Calculated properties

Compound	Symmetry	Case	Method	Remark	Result
GaP	No. 216	knocked-on gallium atom, 144-atom simulation box at 0 K, one trajectory at recoil energy 17.2 eV, 4 bonded P neighbours, knock-on along [-1 -0.72 0.65] at 11° to the direction towards one of them, P atom 2.3 Å forward along the recoil axis and 0.5 Å off it	PBEsol on r2SCAN geometries	not checked against measurements	potential energy over the perfect crystal's (at the trajectory's highest frame) 13.00 eV
AlAs	No. 216	knocked-on arsenic atom, 144-atom simulation box at 0 K, one trajectory at recoil energy 14.3 eV, 4 bonded Al neighbours, knock-on along [1 0.08 0.09] at 55° to the direction towards one of them, Al atom 4.5 Å forward along the recoil axis and 1.5 Å off it	r2SCAN molecular dynamics	-	potential energy over the perfect crystal's (at 6.74 fs) 0.85 eV; potential energy over the perfect crystal's (at 8.65 fs) 1.31 eV; potential energy over the perfect crystal's (at 12.59 fs) 2.35 eV; potential energy over the perfect crystal's (at 18.9 fs) 3.72 eV; potential energy over the perfect crystal's (at 28.21 fs) 5.16 eV; potential energy over the perfect crystal's (at 41.62 fs) 7.47 eV
Si2N2O	-	knocked-on nitrogen atom, sinoite structure with c < b < a, coordination 3 Si, 200-atom supercell at 0 K, recoil ≈3° away from [100], 59° from the nearest bond vector, path missing the O atom 2.5 Å ahead by 1.1 Å, one trajectory with a 18.8 eV recoil	HSE06 on r2SCAN geometries	not checked against measurements	potential energy over the perfect crystal's (at the trajectory's highest frame) 15.39 eV